{"formula": "orthorhombic MgCd2O3", "sg": "Cmc21", "xc": "derived from a search for surface states (r²SCAN)", "remark": "may differ on a face or cut of like energy", "bulk bandgap retention at the surface with a semilocal functional [%]": 90}
{"formula": "orthorhombic Ag2SbSe3(010) surface", "sg": "Pnma", "xc": "RPBE", "remark": "relaxed again to a c axis 9% longer than its try's", "*CH3 adsorption energy ΔE from RPBE [eV]": 0.69}
{"formula": "monoclinic Mn9FeCo8Al18", "sg": "C2/m", "xc": "DFT (PBEsol)", "shear modulus μ [GPa]": 106, "modulus of elasticity [GPa]": 263}
{"formula": "pyrochlore Ca2Ru2O7", "xc": "DFT (r2SCAN)", "density ρ [g cm⁻³]": 4.94, "energy above the convex hull of competing phases [meV/atom]": 9, "atomization energy per atom [eV per atom]": 5.31}
{"formula": "Th5Pd2", "sg": "C2/c", "xc": "DFT (LDA)", "V/N [Å³ per atom]": 27}
{"formula": "orthorhombic La3AlC3", "sg": "Pmma", "xc": "r²SCAN+rVV10", "heat of formation [eV per atom]": -0.4}
{"formula": "Sc2Ge2O7", "sg": "Fd-3m", "case": "interstitial Al", "xc": "r²SCAN, against HSE06's band edges", "distance of the deepest charge transition level from the closer band edge [eV]": 1.42}
{"formula": "tetragonal Dy4Cd", "sg": "I4/mmm", "xc": "DFT (r2SCAN)", "remark": "4f moments left out", "highest magnetic moment on any atom [Bohr magnetons]": 0.28, "magnetic polarization J [T]": 0.08, "magnitude of the spin polarisation P at the Fermi energy [%]": 17}
{"formula": "Ag2InGaTe2Se2", "sg": "C2", "case": "(11-1) surface", "xc": "DFT (r2SCAN)", "surface energy per unit area [J/m²]": 0.3}
{"formula": "monoclinic SnW2O8(011) surface", "sg": "P2/c", "xc": "DFT (r2SCAN)", "surface energy per unit area [J/m²]": 0.5}
{"formula": "orthorhombic AsO2", "sg": "Pnma", "xc": "r²SCAN+rVV10", "magnetic moment per atom [Bohr magnetons per atom]": 0.0}
{"formula": "MnP-type ZrTe", "sg": "Pnma", "xc": "r²SCAN+rVV10", "calculated Eg [eV]": 0.0}
{"formula": "cubic NaCu7Sb8F48", "sg": "Fm-3m", "xc": "hybrid DFT (HSE06)", "calculated Eg [eV]": 0.7}
{"formula": "tetragonal Cr8Ru", "sg": "I4/mmm", "xc": "DFT (PBEsol)", "remark": "the magnetic order is undecided", "magnetic moment per atom [Bohr magnetons per atom]": 0.0}
{"formula": "G-phase Mg6Ni16Ge7", "xc": "DFT (r2SCAN)", "density ρ [g cm⁻³]": 7.09, "energy above the convex hull of competing phases [meV/atom]": -35, "atomization energy per atom [eV per atom]": 4.20, "Fermi-level density of states [per eV per atom]": 0.65}
{"formula": "orthorhombic Zr2Co2Ga(112) surface", "sg": "Immm", "xc": "DFT (r2SCAN)", "r²SCAN adsorption energy E_ads of molecularly adsorbed NH3 [eV]": -1.19}
{"formula": "Ti4Ta2Ge5", "sg": "Ibam", "xc": "DFT (r2SCAN)", "magnetic moment per atom [Bohr magnetons per atom]": 0.0}
{"formula": "orthorhombic K2Se3", "sg": "Cmc21", "xc": "the study of doping limits (r²SCAN+rVV10, against HSE06's band edges)", "VBM-referenced Fermi energy at the hole-doping limit [eV]": -0.50}
{"formula": "hexagonal LiIrGa", "sg": "P63/mmc", "xc": "DFT (r2SCAN)", "bulk modulus B0 [GPa]": 156}
{"formula": "arsenopyrite-type OsAsS(100) surface", "xc": "r²SCAN+rVV10", "surface energy per unit area [J/m²]": 1.8}
{"formula": "Sr2SmNbO6", "sg": "P21/c", "case": "(001) surface", "xc": "HSE06, as a correction to r²SCAN", "remark": "from the mean of two faces 1.3 eV apart; 4f levels left out", "HSE06 ionization potential [eV]": 5.75, "E_vac − EC (HSE06) [eV]": 0.90}
{"formula": "BaY2PdO5", "sg": "P4/mbm", "xc": "hybrid DFT (HSE06)", "calculated Eg [eV]": 3.9}
{"formula": "trigonal Mg2Au3Ga", "sg": "P-3m1", "xc": "DFT (r2SCAN)", "magnetic moment per atom [Bohr magnetons per atom]": 0.0}
{"formula": "hexagonal Sc5Si3(0001) surface", "sg": "P63/mcm", "xc": "r²SCAN+rVV10", "electron work function [eV]": 2.7}